We ran PBE0-D3(BJ) on gaseous GaMe2(OSiH3) and found that its d_Ga-C (central atom-ligand bond) is 1.941 angstrom, its d_Ga-O (central atom-ligand bond) is 1.798 angstrom, its IAO partial charge of the central Ga atom is 1.06 e and its QTAIM atomic charge q(Ga) at the central atom is 1.49 e.
We ran HSE06 on an Ir substitutional on Ga (IrGa) in alpha-gallium(III) nitride (M_tot = 0 μ_B at q = +2, M_tot = 1 μ_B at q = +1) (remark: such values missed their lab check) and found that its ΔE_rel at q = +2, initial geometry q = +1 is 0.62 eV, its Huang–Rhys factor on the q = +2 potential energy surface, starting from the q = +1 structure is 14, its effective phonon frequency ħΩ for charge state +2 in the +2/+1 configuration coordinate diagram is 39 meV, its ΔE_rel at q = +1, initial geometry q = +2 is 0.65 eV, its Huang–Rhys factor on the q = +1 potential energy surface, starting from the q = +2 structure is 14 and its effective phonon frequency ħΩ for charge state +1 in the +2/+1 configuration coordinate diagram is 40 meV.
We ran B2GP-PLYP-D3(BJ)//ωB97X-D3(BJ) on the gas-phase dissociative ionization e⁻ + HfCp2Me2 → HfCp2Me⁺ + CH3 + 2 e⁻ (remark: not checked against measurements) and found that its 0 K thermochemical limit for the reaction is 8.47 eV.
When gaseous BBr3(py) (name: tribromo(pyridine)boron) is calculated with ωB97M-V//ωB97X-D3(BJ) (remark: not checked against measurements), the ionization energy without geometry relaxation is 9.18 eV, the adiabatic ionization energy is 8.69 eV, the EA (vertical) is 1.07 eV, the adiabatic electron affinity E_ea is 1.52 eV and the negative-ion vertical detachment energy is 1.75 eV.
When gaseous Al(NEt2)3 (name: tris(diethylamido)aluminium) is calculated with B2GP-PLYP-D3(BJ)//ωB97X-D3(BJ) (remark: not checked against measurements), the adiabatic ionization energy is 7.10 eV.
We ran PBEsol on migration of the Ti_Ge–V_Ge pair in rutile germanium oxide (path: the lowest for long-range travel along one line, charge -4) (remark: not checked against measurements) and found that its activation barrier for hopping is 3.30 eV.
We ran PW6B95-D3(BJ)//ωB97X-D3(BJ) on the product complex of the gas-phase ligand exchange NbF5 + AlCl3 → NbClF4 + AlCl2F (singlet) (remark: not checked against measurements) and found that its enthalpy minus the summed enthalpies of the isolated reactants, all at 298 K is -138.0 kJ/mol.
When P21/c ZrO2 with 6.25% of the cations replaced by Si (Zr30Si2O64 SQS supercell, one configuration, matched to the polar phase's (111) plane at -2% biaxial strain, own lowest-energy orientation) is calculated with r²SCAN+rVV10 (remark: the monoclinic phase is strongly distorted), the effective coordination number of Si is 4.0, the average bond length l_av of Si is 1.667 angstrom, the effective coordination number of Zr is 6.2, the average bond length l_av of Zr is 2.120 angstrom, the effective coordination number of O is 2.9 and the average bond length l_av of O is 2.068 angstrom.
We ran harmonic transition-state theory on r²SCAN+rVV10//rev-vdW-DF2 on the reaction Ir(cod)* + O* → Ir* + cyclo[CH(O)CH2CH2CHCHCH2CH2CH]* on Ir(111) (cod: 1,5-cyclooctadiene) (remark: the same calculation in rev-vdW-DF2 missed its lab check on barriers; only an estimate, as no saddle converged) and found that its log10 of the forward reaction rate per site in s⁻¹ at unit coverages and 200 °C is -20.4, its log10 of the forward reaction rate per site in s⁻¹ at unit coverages and 300 °C is -14.7, its log10 of the forward reaction rate per site in s⁻¹ at unit coverages and 400 °C is -10.7 and its log10 of the backward rate constant in site⁻¹ s⁻¹ at 300 °C and unit coverages is 0.1.
When polar orthorhombic (Pca21) HfO2 with Fe on 6.25% of the cation sites and compensating vacancies on 1.56% of the O sites (stress-free, one quasi-random Hf30Fe2O63 cell, uniform polarization reversal with the polar and spacer layers swapping roles) is calculated with r²SCAN+rVV10 (remark: not checked against measurements; another path to the same state is lower), the transition-state energy for polarization switching, relative to the initial polar state is 84.8 meV per formula unit.
When Cl substituting for Ti at the metastable form of the coincidence interface of C54 TiSi2(001) with N-terminated TiN(111) (1.38 nm² per solute atom, 7:19 coincidence of surface unit cells, 4.2° in-plane rotation, strain in TiN of -3.1% and -3.6%, a-axis shortest and c-axis longest) is calculated with PBEsol (remark: not checked against measurements; an idealized interface, with no sites tried inside the TiN; the clean interface may be only metastable; the solute relaxes over 1 Å off that site), the energy of the solute at its most stable segregation site minus that on a substitutional site in bulk TiSi2 is -2.46 eV.
We ran harmonic transition-state theory on optB88-vdW//rev-vdW-DF2 on the decomposition of adsorbed SiClOC(CH3)(CHC(CH3)(O)) to adsorbed acetylacetonate and adsorbed SiCl on the silicon-terminated (011) face of RhSi in the MnP structure (indexed with b < a < c) (acac: acetylacetonate) (remark: the same calculation in rev-vdW-DF2 missed its lab check on barriers) and found that its 200 °C forward rate constant, log10(k/s⁻¹) is 0.7, its 300 °C forward rate constant, log10(k/s⁻¹) is 3.2, its 400 °C forward rate constant, log10(k/s⁻¹) is 4.9 and its log10 of the backward rate constant in site⁻¹ s⁻¹ at 300 °C and unit coverages is 11.9.